Simulation summary

Calculations on thermal ALD of ScSi on Sc/Si-terminated ScSi(010) (axes c < a < b) from Sc(Me-amd)3, then SiH4, then H2 (doses: 10 Pa for 2 s then 100 Pa for 10 s then 100 Pa for 10 s, with 5 s purges, Me-amd: N,N'-dimethylacetamidinate) with a mean-field microkinetic model on r2SCAN+rVV10//rev-vdW-DF2 (worse than guessing on published processes) (remark: this model missed its lab check; the model has no silicide that is richer in Si; the model has no sink for the precursor's carbon, so any that stays limits growth; saturation is unsure, as dense layers rebuild the surface; no growth of ScSi, with solid SiC favoured; that may be false, as this functional puts deposition too far uphill) yield a net Sc gain per ALD cycle at a substrate temperature of 100 °C of 0.00 atoms/nm², a net Sc gain per ALD cycle at a substrate temperature of 200 °C of 0.00 atoms/nm², a net Sc gain per ALD cycle at a substrate temperature of 300 °C of 0.00 atoms/nm² and a net Sc gain per ALD cycle at a substrate temperature of 400 °C of 0.013 atoms/nm².